Computed values

HSE06 on r²SCAN+rVV10 geometries gives a rutile cell of 8 TiO2 formula units with 2 Ti replaced with Y and 1 O atom removed (lowest-energy config. found, fully strained (101) epi film on SnO2, SG P1) (remark: not checked against measurements) a calculated energy band gap of 4.16 eV.
r²SCAN+rVV10 predicts that the tetragonal polymorph of ZrO2 (P42/nmc) with silicon replacing 18.8% of the host cations (stress-free, Zr26Si6O64 SQS supercell, one configuration) (remark: not checked against measurements; the tetragonal cell is distorted, and is tetragonal only on average) has a calculated energy band gap (counting any defect levels) of 4.15 eV.
DD-PBE0 on r²SCAN+rVV10 geometries predicts that a perovskite-type SrTiO3/LaAlO3 superlattice with (110) interfaces (fully relaxed P2/m cell, repeat of 2 + 2 cation layers) (remark: not checked against measurements) has a calculated energy band gap of 4.08 eV.
HSE06 on r²SCAN+rVV10 geometries gives AlN in the flat-layer P6_3/mmc-type hexagonal structure (planarity imposed), with Ca on 8.33% and Hf on 8.33% of cation sites (stress-free, Al40Ca4Hf4N48 SQS supercell, one configuration) (remark: this method missed its lab check) a calculated energy band gap (counting any defect levels) of 3.23 eV.
DD-PBE0 on r²SCAN+rVV10 geometries predicts that a (110) superlattice of rutile TiO2 and SiO2 (3 and 1 cation planes in turn, stress-free, space group Pmma) (remark: not checked against measurements; functionals give different space groups) has a calculated energy band gap of 2.68 eV.
HSE06 on r²SCAN+rVV10 geometries predicts that tetragonal (P42/nmc) HfO2 with Al on 12.5% of the cation sites and compensating vacancies on 3.12% of the O sites, with the dopants filling adjacent cation planes in turn, normal to the polar phase's a axis (unstrained Hf28Al4O62 supercell) (remark: not checked against measurements; the tetragonal cell is distorted, and is tetragonal only on average) has a calculated energy band gap (counting any defect levels) of 6.10 eV.
G0W0@PBEsol on r²SCAN+rVV10 geometries gives HfBa2O4 (I4/mmm, no. 139) (remark: not checked against measurements) a calculated energy band gap of 5.23 eV.
r²SCAN+rVV10 gives wz-AlN:Mg,Zr with 16.7% Mg and 16.7% Zr as percentages of all cation sites ((0001) film, -2% biaxial strain, one Al32Mg8Zr8N48 SQS) (remark: the same calculation in HSE06 missed its lab check) a calculated energy band gap (counting any defect levels) of 2.44 eV.
HSE06 on r²SCAN+rVV10 geometries gives monoclinic Hf0.5Zr0.5O2, space group P21/c, with Sn substituted on 6.25% of the cation sublattice (in-plane lattice fixed to the polar phase's (001) plane at +2% biaxial strain, most stable orientation of this phase, one Hf15Zr15Sn2O64 special quasirandom structure) (remark: not checked against measurements) a calculated energy band gap (counting any defect levels) of 5.21 eV.
HSE06 on r²SCAN+rVV10 geometries predicts that rock salt Al0.75Sc0.25N with Ge on 6.25% of the cation sites and compensating vacancies on 2.08% of the cation sites (stress-free, one quasi-random Al32Sc12Ge3N48 cell) (remark: this method missed its lab check) has a calculated energy band gap (counting any defect levels) of 3.01 eV.
HSE06 on r²SCAN+rVV10 geometries predicts that the 180° domain wall on (100) in polar orthorhombic (Pca21) Hf0.5Zr0.5O2 (with the tetragonal pattern reversed and the polar layers in register, cations ordered in planes that alternate along c, at -3% biaxial strain across the polar axis) (remark: not checked against measurements) has a calculated energy band gap (of a single domain, on the supercell's k-mesh) of 5.61 eV, a calculated energy band gap (with the walls, on the supercell's k-mesh) of 5.48 eV, a valence band maximum relative to that of a single domain of 0.06 eV and a conduction band offset relative to a single domain of -0.07 eV.
DFT-LDA gives the anatase modification of TiO2 ((001)-oriented film under +3% biaxial strain, space group P41212) (remark: not checked against measurements) a calculated energy band gap of 1.86 eV.
HSE06 on r²SCAN+rVV10 geometries predicts that a (111)-oriented rock-salt MgO/BeO superlattice (1 and 1 cation planes in turn, stress-free, space group R32) (remark: not checked against measurements; the rock-salt cell is probably only metastable; the structure is a saddle, not a minimum) has a calculated energy band gap of 7.27 eV.
r2SCAN meta-GGA gives Sc-alloyed layered hexagonal AlN (buckling fixed at zero) with an overall Sc cation fraction of 16.7% and layer-by-layer dopant filling of contiguous basal planes (unstrained Al40Sc8N48 supercell) (remark: the same calculation in HSE06 missed its lab check) a calculated energy band gap (counting any defect levels) of 3.15 eV.
r2SCAN meta-GGA gives cation-codoped polar orthorhombic ZrO2 containing Ca (6.25% of cation sites) and W (6.25% of cation sites) (stress-free, Zr28Ca2W2O64 SQS supercell, one configuration) (remark: not checked against measurements) a calculated energy band gap (counting any defect levels) of 3.02 eV.
r²SCAN+rVV10 predicts that the 180° domain wall on (11-20) in wurtzite SiC (the armchair inversion boundary, at -2% biaxial strain across the polar axis) (remark: not checked against measurements; small changes of the gap are unreliable) has a calculated energy band gap (of a single domain, on the supercell's k-mesh) of 2.35 eV, a calculated energy band gap (with the walls, on the supercell's k-mesh) of 2.54 eV, a valence band maximum relative to that of a single domain of -0.05 eV and a conduction band offset relative to a single domain of 0.14 eV.
r²SCAN+rVV10 predicts that orthorhombic Pca2₁ HfO2 (lattice-matched to the polar phase's (011) plane under -1% biaxial strain, in its own preferred orientation by energy) (remark: not checked against measurements) has a calculated energy band gap of 4.99 eV.
HSE06 on r²SCAN+rVV10 geometries predicts that polar orthorhombic (Pca21) HfO2 with Nb on 3.12% of the cation sites and N on 1.56% of the anion sites (stress-free, one quasi-random Hf31NbO63N cell, lowest unconstrained path found for polarization reversal in 32 formula units) has a calculated energy band gap (at the transition state) of 4.65 eV.
HSE06 on r²SCAN+rVV10 geometries predicts that perovskite SnBaO3 has a calculated energy band gap of 2.63 eV. Experimentally, it has a band gap of 3.0 eV.
HSE06 on r²SCAN+rVV10 geometries gives antipolar orthorhombic (Pbca) ZrO2 with Fe on 12.5% of the cation sites and compensating vacancies on 3.12% of the O sites (stress-free, one quasi-random Zr28Fe4O62 cell) (remark: not checked against measurements) a calculated energy band gap (counting any defect levels) of 3.77 eV.
HSE06 on r²SCAN+rVV10 geometries predicts that wurtzite Al0.67Sc0.33N with B on 2.08% of the cation sites (stress-free, one quasi-random Al31Sc16BN48 cell, uniform polarization reversal through the layered hexagonal structure) has a calculated energy band gap (at the transition state) of 2.78 eV.
GGA-PBEsol predicts that the perovskite phase of CaZrO3 ((001) epilayer, biaxial strain +3%, SG Cc) (remark: not checked against measurements) has a calculated energy band gap of 4.31 eV.
HSE06 on r²SCAN+rVV10 geometries predicts that the 180° domain wall on (110) in tetragonal PbTiO3 (at -2% biaxial strain across the polar axis) (remark: not checked against measurements) has a calculated energy band gap (of a single domain, on the supercell's k-mesh) of 2.98 eV, a calculated energy band gap (with the walls, on the supercell's k-mesh) of 2.98 eV, a valence band maximum relative to that of a single domain of -0.05 eV and a conduction band offset relative to a single domain of -0.04 eV.
HSE06 on r²SCAN+rVV10 geometries predicts that orthorhombic Pca2₁ Hf0.5Zr0.5O2 ((111) film, -1% biaxial strain, one Hf16Zr16O64 SQS) (remark: not checked against measurements) has a calculated energy band gap of 5.73 eV.